Q: What does DFT (PBEsol) give for tetragonal MoB (under biaxial strain of +2% in the (100) plane)?
A: The density of states within about 0.2 eV of the Fermi energy is 0.352 states/eV per atom, the strain energy is 15.72 meV per atom and the average in-plane normal stress (+ tensile, − compressive) is 12.06 GPa.

Q: What does DFT (PBEsol) give for orthorhombic ScLaO3 (Pnma)?
A: The structural energy difference relative to the I4/mcm form is -52.66 meV per atom.

Task: estimate the DFT (PBE) result for SnTl2Cr5 (F222).
Answer: maximum local spin moment 3.250 Bohr magnetons

Q: What does HSE06+D3(BJ) give for a two-dimensional crystal of ordered Hf0.75Ti0.25S2?
A: The E_vac − E_VBM is 6.75 eV.